Simulation summary

MnFe$_{2}$Al$_{3}$ [P4/mmm] by WC => magnetization M 0.54 Bohr magnetons per atom
Ba$_{2}$La$_{4}$SO$_{7}$ [R3m], +3% biaxial strain in the (0001) plane by r²SCAN => volume 22.5 Å3/atom